Computed values

2D TaOClI (NbOI$_{2}$ prototype), Cl top / I bottom, optimized after seeding polar displacements by r2SCAN+rVV10 (remark: it has no polar well) => lattice constant along the metal-oxygen chain axis 3.849 Å, lattice constant along the halogen-bridged axis 7.088 Å, metal dimerization (long minus short metal-metal distance across the halogen bridges) 1.122 Å
single TaOCl$_{2}$ sheet adopting the NbOI$_{2}$ crystal structure, optimized after seeding polar displacements by DFT (LDA) (remark: not checked against measurements; it has no polar well) => lattice constant along the metal-oxygen chain axis 3.819 Å, lattice constant along the halogen-bridged axis 6.543 Å, thickness between its outer atomic planes 3.87 Å, metal dimerization (long minus short metal-metal distance across the halogen bridges) 0.777 Å
an NbOI2-type monolayer of ZrOF2, relaxed from a polar start by DFT-r2SCAN (remark: not checked against measurements; it has no polar well) => lattice constant along the metal-oxygen chain axis 3.956 Å, lattice constant along the halogen-bridged axis 6.745 Å, thickness between its outer atomic planes 2.57 Å, metal dimerization (long minus short metal-metal distance across the halogen bridges) 0.000 Å
single NbOCl$_{2}$ sheet adopting the NbOI$_{2}$ crystal structure, ε = -2% along the M–O chain direction, halogen-bridged axis held fixed, relaxed from a polar initial structure by DFT (LDA) (remark: not checked against measurements; it has no polar well) => lattice constant along the metal-oxygen chain axis 3.745 Å, lattice constant along the halogen-bridged axis 6.590 Å, thickness between its outer atomic planes 3.85 Å, metal dimerization (long minus short metal-metal distance across the halogen bridges) 0.782 Å, 2D stress along the metal-oxygen chain axis (positive if tensile) -3.86 N/m, 2D stress along the halogen-bridged axis (positive if tensile) 0.04 N/m